First-principles data

La_Ti defect in an MIM stack of orthorhombic Hf0.5Zr0.5O2 between TiN(111) electrodes with an excess of 5.6 O/nm², at interface 1, in the electrode monolayer next to the oxide, with 3 N–defect and 3 O–defect bonds, 6.3×10¹³ cm⁻² / GGA-PBEsol (remark: one site in one model) / Bader charge of the La atom: 1.36 e
β-Si3N4 (space group P63/m), Ta on Si's site, charge +1 / HSE (remark: its small supercell probably lowers the symmetry) / d(Ta–N) for the 3 closest N atoms: 1.91 Å / harmonic tantalum–nitrogen stretch constant for the 3 closest nitrogen atoms: 24.6 eV/Å² / 4th shortest Ta–N interatomic distance: 1.92 Å / bond-stretching force constant k between Ta and its 4th closest N atom: 22.8 eV/Å²
sinoite (Si2N2O), Bi_{Si}, charge +1, atom: N with 2 Si at 1.73 Å and 1 Bi at 2.03 Å, 2.0 Å from the defect / HSE06 ΔSCF on r2SCAN geometries (remark: such values missed their lab check) / N 1s core-electron binding energy shift (ΔCEBE) relative to the pristine lattice: 1.00 eV
rutile GeO2, vacancy on the O sublattice, q = +2, without phonon-carrier scattering, orientational average / r2SCAN + T-matrix and Boltzmann transport (remark: this method missed its lab check on dopants that give free carriers; the defect's scattering is probably a little low; a lower structure may have been missed; this charge state may not be the stable one) / phonon thermal conductivity at 300 K and a defect density of 1 × 10¹⁷ cm⁻³: 53.5 W/(m·K) / phonon thermal conductivity at 300 K and a defect density of 1 × 10¹⁸ cm⁻³: 53.3 W/(m·K) / phonon contribution to the thermal conductivity at 300 K with 1 × 10¹⁹ defects per cm³: 51.9 W/(m·K) / lattice contribution to the thermal conductivity at 300 K with 1 × 10²⁰ defects per cm³: 42.2 W/(m·K) / lattice thermal conductivity at 300 K for a defect concentration of 1 × 10²¹ cm⁻³: 21.3 W/(m·K)